DFT-PBEsol gives a sheet of GaAlTe$_{2}$ (remark: doubtful) an ionization energy of 5.5 eV.
DFT-PBEsol predicts that a sheet of GeSb$_{2}$Se$_{4}$ (remark: doubtful) has an ionization energy of 4.8 eV.
HSE06@PBE gives a sheet of W2MoS6 an ionization energy of 6.0 eV.
DFT-PBE predicts that a sheet of BiSbTe3 has an ionization energy of 5.2 eV.
DFT (LDA) predicts that a sheet of InGaSe$_{2}$ (remark: doubtful) has an ionization energy of 6.1 eV.
DFT (LDA) predicts that a sheet of Sn$_{2}$SeS has an ionization energy of 4.5 eV.
DFT-HSE06 predicts that a two-dimensional structure of ordered Mg0.5Cd0.5Cl2 (in-plane uniaxial ε = +2%, ⊥ shortest lattice translation) has an ionization energy of 8.8 eV.
DFT-PBE gives a sheet of GeSb$_{2}$Te$_{4}$ (GST-124) an ionization energy of 4.9 eV.
DFT-HSE06 predicts that a sheet of ZrTiSn$_{2}$S$_{8}$ (biaxially strained in plane by -1.5%) has an ionization energy of 7.0 eV.
HSE06@PBE gives a sheet of HfW2S3Se3 (+1% biaxial strain in its plane) an ionization energy of 5.9 eV.
DFT-PBEsol gives a sheet of Al2TeSe (remark: doubtful) an ionization energy of 5.6 eV.
DFT-r2SCAN predicts that a sheet of Mo$_{2}$SSe$_{3}$ (biaxially strained in plane by +2.25%) (remark: doubtful) has an ionization energy of 5.5 eV.
DFT-PBE gives a sheet of MgO (magnesium monoxide) an ionization energy of 4.9 eV.
MS2 predicts that a sheet of SnSSe (+1.5% in-plane uniaxial strain perpendicular to the shortest lattice vector) has an ionization energy of 6.4 eV.
DFT-PBE predicts that a sheet of ScTeCl (+2.4% in-plane uniaxial strain perpendicular to the shortest lattice vector) has an ionization energy of 6.9 eV.
DFT-PBEsol gives a sheet of Sn3PbS2Se2 (-0.75% biaxial strain in its plane) (remark: doubtful) an ionization energy of 4.4 eV.